Ru on Si's site in 4H-SiC (space group P63mc) (4H polytype, charge -1, spin 1/2, on the hexagonal site of Si, about Cs symmetry, nucleus: Si with 4 C at 1.85 to 1.90 Å, 3.09 Å from the atom with the most spin, mean of 2 alike) was studied in PBEsol on HSE06 geometries, where its integrated spin magnetization in the atom's Voronoi volume equals 0.038 electrons.
Sn on Hf's site next to interstitial O in monoclinic HfO2 (space group P21/c) (charge -1, spin 1/2, about C1 symmetry, nucleus: Sn with 7 O at 2.03 to 2.29 Å, part of the defect, 3.62 Å from the atom with the most spin) was studied in hybrid DFT (HSE06) (remark: this charge is never the stable one), where its integrated spin magnetization in the atom's Voronoi volume equals 0.000 electrons.
The Vac_O–F_O center in hexagonal La2O3 (charge -2, spin 3/2, on the O site with 6 La at a mean 2.73 Å and the O site with 4 La at a mean 2.39 Å, about Cs symmetry, nucleus: La with 6 O at 2.40 to 3.05 Å, 3.76 Å from the atom with the most spin) was studied in DD-PBE0 on HSE06 geometries (remark: the ground state is unsure), where its integrated spin magnetization in the atom's Voronoi volume equals 0.358 electrons.
Within r2SCAN on HSE06 geometries, the Li_i–Zn_Si center in Si (charge 0, spin 1/2, about C1 symmetry, nucleus: Si with 4 Si at 2.36 to 2.37 Å, 7.69 Å from the atom with the most spin) (remark: probably depends on the cell's size) is found to have an integrated spin magnetization in the atom's Voronoi volume of 0.021 electrons.
Within PBEsol on HSE06 geometries, the F_O–C_O center in monoclinic ZrO2 (charge 0, spin 1/2, on the O site with 4 Zr at a mean 2.21 Å and the O site with 3 Zr at a mean 2.09 Å, about C1 symmetry, nucleus: Zr with 6 O at 2.07 to 2.33 Å and 1 C at 2.20 Å, 2.2 Å from the atom with the most spin) (remark: this charge is never the stable one) is found to have an integrated spin magnetization in the atom's Voronoi volume of 0.008 electrons.
The Mg_Si–B_Si center in β-Si3N4 (charge 0, spin 1/2, about C1 symmetry, nucleus: Si with 4 N at 1.63 to 2.03 Å, 2.74 Å from the atom with the most spin) was studied in PBEsol on HSE06 geometries, where its integrated spin magnetization in the atom's Voronoi volume equals 0.025 electrons.
Within PBEsol on HSE06 geometries, the Vac_Ge–C_Ge center in Ge (at the measured lattice, charge -2, spin 1, about Cs symmetry, nucleus: Ge with 4 Ge at 2.44 to 2.48 Å, 3.55 Å from the atom with the most spin, mean of 2 alike) is found to have an integrated spin magnetization in the atom's Voronoi volume of 0.036 electrons.
The Ca_Sn defect in tetragonal rutile SnO2 (charge -1, spin 1/2, about Cs symmetry, nucleus: Sn with 6 O at 1.96 to 2.14 Å, 2.14 Å from the atom with the most spin) was studied in DD-PBE0 on HSE06 geometries, where its integrated spin magnetization in the atom's Voronoi volume equals -0.006 electrons.
Within r2SCAN on HSE06 geometries, the C_O–C_O center in HfZrO4 (space group #7) (polar orthorhombic phase, Hf and Zr in alternate (001) planes, charge -1, spin 1/2, on the O site with 2 Hf and 2 Zr at a mean 2.19 Å and the O site with 2 Hf and 2 Zr at a mean 2.19 Å, about C1 symmetry, nucleus: Zr with 6 O at 2.04 to 2.76 Å and 2 C at 2.17 to 2.21 Å, 2.21 Å from the atom with the most spin) (remark: this charge is never the stable one) is found to have an integrated spin magnetization in the atom's Voronoi volume of 0.011 electrons.
Within DD-PBE0 on HSE06 geometries, La on Hf's site in HfSiO4 (space group I41/amd) (charge 0, spin 1/2, about C1 symmetry, nucleus: La with 8 O at 2.30 to 2.48 Å, part of the defect, 4.85 Å from the atom with the most spin) (remark: the defect's images may have set the spin's place) is found to have an integrated spin magnetization in the atom's Voronoi volume of 0.004 electrons.
Within hybrid DFT (HSE06), the Ge_Al–F_O center in alpha-Al2O3 (space group #167) (charge +1, spin 1/2, about C1 symmetry, nucleus: F with 3 Al at 1.82 to 2.12 Å, part of the defect, 2.3 Å from the atom with the most spin) (remark: this charge is never the stable one) is found to have an integrated spin magnetization in the atom's Voronoi volume of 0.093 electrons, a PAW-sphere s spin population of the atom of 0.009 electrons and a Np↑ − Np↓ in the atom's PAW sphere of 0.043 electrons.